formula  symmetry  case  functional  remark  result
reaction Rh(EtCp)(chd)* + H* → Rh(chd)* + EtCpH* on Rh(211)  -  EtCpH: 1-ethylcyclopentadiene, chd: 1,3-cyclohexadiene  harmonic transition-state theory on optB88-vdW//rev-vdW-DF2  the same calculation in rev-vdW-DF2 missed its lab check on barriers; an adsorbate's ring lies on the surface, and has nearly left its metal; the path may rise further; only an estimate, as no saddle converged  log10 of the forward rate constant in s⁻¹ (200 °C, per site at unit coverages) -16.4; log10 of the forward rate constant in s⁻¹ (300 °C, per site at unit coverages) -11.1; log10 of the forward rate constant in s⁻¹ (400 °C, per site at unit coverages) -7.4
gas-phase ion-pair formation e⁻ + GeMe3(dmp) → GeMe2(dmp)⁺ + CH3⁻ + e⁻  -  dmp: 3-dimethylaminopropyl  r2SCAN-D4//ωB97X-D3(BJ)  not checked against measurements  thermochemical threshold energy at 0 K 7.40 eV
reaction HF + Al(OH)2(PH2)(H2O) → PH3 + AlF(OH)2(H2O) in aqueous solution  -  1 M undissociated species in pure water, implicit solvent only  LC-ωPBE-D3(BJ)/SMD//B3LYP-D4  checked against only a few measurements; the continuum hydrates HF too weakly  Gibbs energy of reaction at 25 °C -142.6 kJ/mol
SiO2 on Si3N4  -  Si atom (bonded to 3 N at 1.79 to 2.07 Å; 3.5 Å from the defect's centre; 6.2 Å into the amorphous Si3N4 from the other interface) at an N vacancy (charge -3; 4.6 Å into the amorphous Si3N4 from the interface) in a stack  HSE06 ΔSCF  atoms' shifts narrowly missed their lab check; one small model of the interface; atoms move off their sites; the frozen core made Si's shifts 12% too large in test molecules; not converged with the cell's size  core-level Si 2p binding-energy shift (relative to the mean line inside the amorphous Si3N4 without the defect) -3.20 eV
ZrSi2  Cmcm  Al on Zr's site  DFT (r2SCAN)  not checked against measurements  solution energy (against bulk Al and bulk Zr) 4.08 eV
Al7BN8  Cm, no. 8  Re(B) defect, ordered alloy  DD-RSH-CAM  -  distance from the Re atom to its nearest neighbour, N (charge -2) 2.22 Å; displacement of the Re atom from the lattice site (charge -2) 0.50 Å; distance from the Re atom to its nearest neighbour, N (charge -4) 2.18 Å; displacement of the Re atom from the lattice site (charge -4) 0.39 Å
amorphous Al3O3N network  -  reaction Al-O + H2 → Al-H + H-O of one molecule with one Al-O bond, at one 1.78 Å bond picked for a low product, with the attacked Al bonded to 4 O and 1 N, and the leaving O to 3 Al at angles of 131° and 134° to the bond  r2SCAN+rVV10  this method missed its lab check on reaction energies; a learned potential made the glass; other bonds change too; the search is unsure in glasses with a metal; the attacked bond doesn't fully break  free energy of reaction (each gas at 1 bar, 25 °C) 0.84 eV; free energy of reaction (each gas at 1 bar, 400 °C) 1.35 eV; free energy of reaction (each gas at 1 bar, 900 °C) 2.04 eV
amorphous Ga2O3  -  Ga atom (bonded to 5 O at 1.86 to 2.10 Å), defect-free, quenched sample 6  r2SCAN with semicore states  such values missed their lab check; a learned potential made the glass  quadrupole coupling C_Q of ⁷¹Ga -19.4 MHz
surface reaction RuO* → Ru* + O* on the Al/Ru-terminated RuAl(110) surface  -  -  RPBE//rev-vdW-DF2  -  activation barrier from the adsorbed reactant 0.54 eV
O vacancy with added S near the interface of nitrided SiO2 on the polar faces of 4H-SiC  -  interface 1, 4H-SiC(0001) (Si face) against nitrided a-SiO2, site 0.9 Å into the SiO2  hybrid DFT (HSE06)  one site in one model; not checked against measurements  binding energy (positive if bound) relative to a free S atom (charge 0 before and after) 4.72 eV; binding energy (positive if bound) relative to a free S atom (Fermi level at the VBM of 4H-SiC) 4.23 eV; binding energy (positive if bound) relative to a free S atom (Fermi level at mid-gap of 4H-SiC) 4.72 eV; binding energy (positive if bound) relative to a free S atom (Fermi level at the CBM of 4H-SiC) 4.72 eV
rhombohedral bismuth(III) selenide  -  B(Se) defect, site 3a, first shell 6 × Bi at 3.07 Å on average, μi = μi(elemental)  rev-vdW-DF2 with HSE06 band edges  not checked against measurements  formation energy with Fermi level in mid gap 3.02 eV; most stable charge with Fermi level in mid gap 3 e
gaseous CoF(CO)  -  name: carbonylfluorocobalt  binary-encounter-Bethe (BEB) theory on G0W0 levels//ωB97X-D3(BJ)  not checked against measurements  total electron-impact ionization cross section at 10 eV 0.0412 Å²; total electron-impact ionization cross section at 12 eV 0.260 Å²; total electron-impact ionization cross section at 15 eV 0.878 Å²; total electron-impact ionization cross section at 20 eV 2.19 Å²; total electron-impact ionization cross section at 30 eV 4.48 Å²; total electron-impact ionization cross section at 50 eV 6.81 Å²